Computed values

r²SCAN molecular dynamics gives a lattice Ga atom given an initial recoil energy in ordered In0.5Ga0.5As (CuAu-ordered zinc blende, PKA bonded to 4 As, 144-atom supercell, 0 K, recoil ≈3° off [111], 5° from the nearest bond direction, impact parameter 0.2 Å to the As atom 2.5 Å ahead, single trajectory at E_PKA = 13.1 eV) a closest approach between any gallium atom and any indium atom in the cell of 2.48 Å and an In–In distance of closest approach in the simulation cell of 2.65 Å.